Y2ScInN4 (space group Pmmm)
functional: PBE
lowest zone-center optical phonon frequency (negative if imaginary): 50.62 cm^-1